DFT results

| Formula | Symmetry | System | Functional | Remark | Result |
|---|---|---|---|---|---|
| MgZn6O7 | R3m | neutral Zn vacancy (site 1 of 6), 42-atom cell | PBEsol+D3 | doubtful: the moment doesn't fit the electron count, so bands are partly filled on this k-mesh | net μ_spin per cell 1.881 μ_B; largest atomic spin magnetic moment 0.373 μ_B |
| ZnAl2O4 spinel | Fd-3m | Pt substituting for Al, 1 in 8 | r²SCAN | - | net μ_spin per cell 1 μ_B; largest atomic spin magnetic moment 0.545 μ_B |
| SrVP2O8 | C2/m | neutral O vacancy (site 3 of 3), 48-atom cell | GGA-PBEsol | - | net μ_spin per cell 4 μ_B; largest atomic spin magnetic moment 0.835 μ_B |
| MgH6Cu3O6Cl2 | P-3m1, #164 | P_O center, 1/18 substitution | GGA-PBEsol | - | net μ_spin per cell 6 μ_B; largest atomic spin magnetic moment 0.611 μ_B |
| Ba2BiTaO6 | R-3 | Li substituting for Ta, 1 in 4 | r2SCAN+rVV10 | doubtful: the moment doesn't fit the electron count, so bands are partly filled on this k-mesh | net μ_spin per cell 1.482 μ_B; largest atomic spin magnetic moment 0.150 μ_B |
| L12 CrPt3 | Pm-3m | Ca substituting for Cr, 1 in 8 | OFR2 | doubtful | net μ_spin per cell 18.74 μ_B |
| Sr2CoReO6 | P21/c, #14 | neutral Co_Sr center, 40 atoms/cell | WC | not the ground state | net μ_spin per cell 11 μ_B; largest atomic spin magnetic moment 2.382 μ_B |
| GaBP2 | P-4m2 | neutral H interstitial, 32-atom cell | LDA | - | net μ_spin per cell 0.926 μ_B; largest atomic spin magnetic moment 0.186 μ_B |
| M-type LuTaO4 | C2/c | Fe substituting for Ta, 1 in 4 | r2SCAN+rVV10 | - | net μ_spin per cell 3 μ_B; largest atomic spin magnetic moment 2.401 μ_B |
| ilmenite-type CuVO3 | R-3, #148 | In_Cu center, 1/8 substitution | GGA-PBEsol | - | net μ_spin per cell 1.999 μ_B; largest atomic spin magnetic moment 0.706 μ_B |
| trirutile MgBi2O6 | - | Sc_Bi center, 1/8 substitution | r²SCAN | doubtful | net μ_spin per cell 1.954 μ_B |
| Ba3InSe4Br | Fmmm, #69 | Cl_Se center, 1/16 substitution | GGA-PBEsol | - | net μ_spin per cell 1 μ_B; largest atomic spin magnetic moment 0.215 μ_B |
| orthorhombic YAlO3 | - | Fe_Al center, 1/8 substitution | GGA-PBEsol | doubtful: two programs disagree under PBEsol | net μ_spin per cell 5 μ_B; largest atomic spin magnetic moment 3.868 μ_B |
| MnIn2HfO6 | R3, #146 | neutral Hf_Mn center, 40 atoms/cell | GGA-PBEsol | - | net μ_spin per cell 15 μ_B; largest atomic spin magnetic moment 4.307 μ_B |
| SrMnF6 | R-3m, #166 | S_F center, 1/24 substitution | LDA+U | doubtful: the run may have ended in a false, metastable or unconverged electronic or spin state | net μ_spin per cell 13 μ_B |
| In4Al2P5Sb | P1 | Sn substituting for P (site 4 of 5), 1 in 10 | r2SCAN+D3(BJ)-ATM | doubtful: the moment doesn't fit the electron count, so bands are partly filled on this k-mesh | net μ_spin per cell 0.556 μ_B; largest atomic spin magnetic moment 0.103 μ_B |